Simulation summary

When a knocked-on hafnium atom in HfO2 (monoclinic baddeleyite structure, axes a < b < c, β = 99°, bonded to 7 O, 192-atom cell at 0 K, kicked along [-0.66 0.46 -1], 10° from pointing at a bonded neighbour, on a line that passes 0.4 Å from the O atom 2.2 Å ahead, one trajectory after a recoil of 61.6 eV) is calculated with r²SCAN molecular dynamics, the distance of the struck atom from its site (at 93.93 fs) is 4.07 Å, the distance of the struck atom from its site (at 138.92 fs) is 4.42 Å, the distance of the struck atom from its site (at 207.36 fs) is 4.09 Å, the distance of the struck atom from its site (at 309.34 fs) is 3.79 Å, the distance of the struck atom from its site (at 463.69 fs) is 3.49 Å and the distance of the struck atom from its site (at 694.69 fs) is 4.35 Å.

When a knocked-on aluminum atom in AlSb [F-43m] (bonded to 4 Sb, 144-atom cell at 0 K, kicked along [-1 -0.72 0.65], 11° from pointing at a bonded neighbour, on a line that passes 0.5 Å from the Sb atom 2.6 Å ahead, one trajectory after a recoil of 18.8 eV) is calculated with r²SCAN molecular dynamics, the distance of the struck atom from its site (at 409.02 fs) is 5.14 Å, the distance of the struck atom from its site (at 608.68 fs) is 4.09 Å, the distance of the struck atom from its site (at 910.6 fs) is 4.86 Å and the distance of the struck atom from its site (at 1368.36 fs) is 5.09 Å.

When a knocked-on indium atom in InGaAs2 (CuAu-ordered zinc blende structure, bonded to 4 As, 144-atom cell at 0 K, kicked along [-0.48 -0.73 1], 14° from pointing at a bonded neighbour, on a line that passes 0.6 Å from the As atom 2.5 Å ahead, one trajectory after a recoil of 10.9 eV) is calculated with r²SCAN molecular dynamics, the distance of the struck atom from its site (at 76.12 fs) is 1.45 Å, the distance of the struck atom from its site (at 113.61 fs) is 1.75 Å, the distance of the struck atom from its site (at 166.11 fs) is 1.99 Å, the distance of the struck atom from its site (at 248.61 fs) is 1.85 Å, the distance of the struck atom from its site (at 376.11 fs) is 1.56 Å and the distance of the struck atom from its site (at 556.11 fs) is 0.91 Å.

We ran r²SCAN molecular dynamics on a recoiling F atom in AlF3 (α-AlF3 structure, bonded to 2 Al, 176-atom cell at 0 K, kicked along [-0.58 -0.37 0.94 1], 82° from pointing at a bonded neighbour, on a line that passes 0.9 Å from the F atom 2.8 Å ahead, one trajectory after a recoil of 18.8 eV) and found that its distance of the struck atom from its site (at 3.26 fs) is 0.45 Å, its distance of the struck atom from its site (at 4.07 fs) is 0.56 Å, its distance of the struck atom from its site (at 6.54 fs) is 0.88 Å, its distance of the struck atom from its site (at 9.08 fs) is 1.20 Å, its distance of the struck atom from its site (at 13.71 fs) is 1.68 Å and its distance of the struck atom from its site (at 21.17 fs) is 2.14 Å.

When a knocked-on selenium atom in WSe2 (2H polytype, bonded to 3 W, 168-atom cell at 0 K, at r2SCAN+rVV10's lattice, kicked about 3° off [11-20], 47° from pointing at a bonded neighbour, on a line that passes 0.2 Å from the Se atom 3.3 Å ahead, one trajectory after a recoil of 29.7 eV) is calculated with r²SCAN molecular dynamics, the distance of the struck atom from its site (at 695.14 fs) is 3.33 Å and the distance of the struck atom from its site (at 1037.85 fs) is 3.08 Å.

When a knocked-on nitrogen atom in BN [F-43m] (bonded to 4 B, 184-atom cell at 0 K, kicked along [-0.08 -1 -0.75], 33° from pointing at a bonded neighbour, on a line that passes 0.4 Å from the N atom 2.5 Å ahead, one trajectory after a recoil of 32.6 eV) is calculated with r²SCAN molecular dynamics, the distance of the struck atom from its site (at 2.66 fs) is 0.54 Å, the distance of the struck atom from its site (at 3.75 fs) is 0.74 Å, the distance of the struck atom from its site (at 5.54 fs) is 1.00 Å, the distance of the struck atom from its site (at 7.7 fs) is 1.27 Å, the distance of the struck atom from its site (at 12.05 fs) is 1.70 Å and the distance of the struck atom from its site (at 18.26 fs) is 2.11 Å.

When a knocked-on sulfur atom in MoS2 (2H polytype, bonded to 3 Mo, 150-atom cell at 0 K, at r2SCAN+rVV10's lattice, kicked about 3° off [0001], 47° from pointing at a bonded neighbour, on a line that passes 0.2 Å from the S atom 3.1 Å ahead, one trajectory after a recoil of 32.6 eV) is calculated with r²SCAN molecular dynamics, the distance of the struck atom from its site (at 4.06 fs) is 0.56 Å, the distance of the struck atom from its site (at 5.77 fs) is 0.78 Å, the distance of the struck atom from its site (at 8.54 fs) is 1.11 Å, the distance of the struck atom from its site (at 11.67 fs) is 1.44 Å, the distance of the struck atom from its site (at 18.96 fs) is 1.93 Å and the distance of the struck atom from its site (at 26.11 fs) is 2.09 Å.

We ran r²SCAN molecular dynamics on a knocked-on silicon atom in SiO2 (α-quartz structure, bonded to 4 O, 180-atom cell at 0 K, kicked about 3° off [0001], 42° from pointing at a bonded neighbour, on a line that passes 0.9 Å from the O atom 4.3 Å ahead, one trajectory after a recoil of 46.9 eV) and found that its distance of the struck atom from its site (at 36.71 fs) is 4.31 Å, its distance of the struck atom from its site (at 55.16 fs) is 5.02 Å, its distance of the struck atom from its site (at 82.89 fs) is 5.85 Å, its distance of the struck atom from its site (at 124.14 fs) is 6.39 Å, its distance of the struck atom from its site (at 184.8 fs) is 6.29 Å and its distance of the struck atom from its site (at 275.71 fs) is 5.49 Å.